First-principles data

| Crystal | Symmetry | System | Theory | Remark | Result | expt. |
|---|---|---|---|---|---|---|
| AgCuCdSnSe3S | #1 | - | PET-OMat-S (machine-learned potential) | - | G_H 16.96 GPa; E_Hill 45.67 GPa; highest Γ-point phonon frequency of the simulation cell 277.6 cm^-1; alloy formation enthalpy from the I-4 parent compounds AgCuCdSnSe4 and AgCuCdSnS4 1.521 meV atom⁻¹; Poisson's ratio (Voigt–Reuss–Hill average) 0.346; polycrystalline P-wave velocity 3.674 km/s | - |
| MgSnP2O8 | C2/m | -1.5% biaxial strain in the (100) plane | DD-RSH-CAM | - | calculated band gap 7.47 eV | - |
| MgAl2Se4 | I-42m | - | LDA | - | m_e* 0.18 mₑ | - |
| Ti6AgAl | #187 | - | GGA-PBEsol | doubtful | ρ_ph(300 K) in the ab plane 162.5 uOhm cm; ρ_ph(300 K) along c 192.0 uOhm cm; electron-phonon coupling strength λ 0.759; electronic mean free path ℓ at room temperature 0.962 nm | - |
| Ba3MoO6 | #12 | +2% biaxial strain parallel to (010) | HSE | - | calculated band gap 3.28 eV | - |
| Li2Zn3Al | #166 | - | r2SCAN+D3(BJ) | - | density of states within about 0.4 eV of the Fermi energy 0.245 states/eV per atom | - |
| Cd3BeN2O | P4/mmm | - | SevenNet-0 (machine-learned potential) | - | V/N 13.1 Å³ per atom | - |
| Ca2MgO3 | #71 | at a pressure of 3 GPa | r²SCAN | - | total (electronic + ionic) dielectric constant 36.5 | - |
| TaTiCN | Imm2 | - | r²SCAN | - | electron-phonon resistivity at 300 K 125.1 uOhm cm | - |
| MgS | #216 | - | PET-MAD-S 1.6 (machine-learned potential) | - | bulk modulus K 58 GPa | MgS (Fm-3m): bulk modulus = 78.9 GPa |
| NiB4 | #166 | - | GGA-PBEsol | - | basal-plane resistivity scaling figure of merit (ρ_0λ) 13.34 10⁻¹⁶ Ω m²; c-axis resistivity–mean free path product 8.067 10⁻¹⁶ Ω m²; Poisson's ratio (Voigt–Reuss–Hill average) 0.242; polycrystalline P-wave velocity 10.12 km/s; transverse sound velocity v_t of the polycrystalline aggregate 5.905 km/s; θ_D from elastic constants 1010 K | - |
| Si | Ia-3 | +2.4% uniaxial strain along [111] | LDA | - | strain energy E_s 4.929 meV atom⁻¹; uniaxial stress (tension positive) 3.674 GPa | - |
| Mg6In2O | #123 | - | MACE-MPA-0 (machine-learned potential) | without LO-TO splitting | highest-frequency Γ mode without LO–TO splitting 245 cm^-1 | - |
| MgAg2SiSe4 | #82 | - | r²SCAN | - | E_form -0.62 eV atom⁻¹ | - |
| BaCaIrGa | #160 | - | r²SCAN | - | E_form -0.49 eV atom⁻¹ | - |
| MgGaP | #129 | - | MS-B86bl | - | E_form -0.33 eV atom⁻¹ | - |
| CsLi2As | R-3m | - | PET-MAD-S 1.6 (machine-learned potential) | - | stiffness matrix element C44 5.09 GPa; Poisson's ratio (Voigt–Reuss–Hill average) 0.216 | - |
| Rb2CdO2 | Ibam | - | HSE | - | m_e* 0.36 mₑ | - |
| MgLaNO | #26 | - | GGA-PBEsol | - | bulk modulus K 85 GPa | - |
| HfZrS2Se2 | #8 | - | rVV10 | - | V/N 24.4 Å³ per atom | - |
| MoIrGe | F-43m | on the lattice of TiIrGe | r²SCAN | - | density of states within about 0.2 eV of the Fermi energy 0.791 states/eV per atom; Fermi velocity averaged over the Fermi surface 3.552 10⁵ m/s; isotropically averaged Drude plasma energy 4.509 eV; orientationally averaged ρλ figure of merit 9.695 10⁻¹⁶ Ω m² | - |
| L12 PtPd3 | Pm-3m | - | HSE | - | V/N 14.9 Å³ per atom | - |
| WAlS4 | #65 | under +3.6% shear between [100] and [001] | MACE-MPA-0 (machine-learned potential) | - | strain energy E_s 4.287 meV atom⁻¹; shear stress τ 1.988 GPa | - |
| RuNiCu | #99 | same cell size and shape as CoNiCu | GGA-PBEsol | - | calculated band gap 0.00 eV | - |